DFT results

tetragonal TaP (tantalum phosphide) [#109], freestanding (001) thin film (t = 0.57 nm), non-symmetric slab, 4 layers of atoms, tantalum-terminated upper face decorated with ordered oxygen adatoms (9 nm⁻²), at 300 K, current parallel to the less resistive <100> axis in the film plane by PBEsol on rescaled r²SCAN geometries (remark: not checked against measurements; for the clean film: functionals differ widely on its moments) => G_bal/G_bal,clean along the same crystal direction 0.863
TiSi2 [Fddd], free-standing 1.07 nm thick (001) film, with a the shortest axis and c the longest, 5 atomic layers, with 5.1 Cl atoms/nm² adsorbed in an ordered layer on the top face, 300 K, current along [1-10] by r²SCAN (remark: not checked against measurements; for the clean film: magnetic here, unlike the bulk, perhaps spuriously; for the clean film: functionals differ widely on its moments) => G_bal/G_bal,clean along the same crystal direction 0.910
hexagonal Co (cobalt) [#194], freestanding (0001) thin film (t = 0.79 nm), slab of 4 atomic layers, ordered O adlayer (9.6 atoms/nm²) on the top surface, 300 K, transport along [11-20] by RPBE on rescaled PBEsol geometries (remark: not checked against measurements; for the clean film: a lower magnetic state may have been missed) => G_bal/G_bal,clean along the same crystal direction 0.712
CuAl2 [I4/mcm], free-standing 1.12 nm thick (101) film, 18 atomic layers, both faces Al-terminated and cut 0.34 Å above the next Cu layer, with 4.3 Cl atoms/nm² adsorbed in an ordered layer on the top face, 300 K, current along [1-1-1] by r²SCAN (remark: not checked against measurements; for the clean film: partly reconstructed from the ideal cut) => G_bal/G_bal,clean along the same crystal direction 0.800